r2SCAN run on MgBeTe2(102) slab in #122 (remark: on (102), next to Be and Te, at a higher saddle than the lowest, with the bond at 1.33 Å) finished: transition-state (TS) energy for H2 splitting at the r2SCAN level = 1.27 eV